Computed values

- SiC: 4H-SiC with 2 C and 1 O added, and 1 Si removed, structure 88cb76: PBEsol E − E_initial -0.25 eV
- Si defect model 899939 (atoms added: 1 N and 2 O, atoms removed: 2 Si, net charge: −1): PBEsol E − E_initial -0.32 eV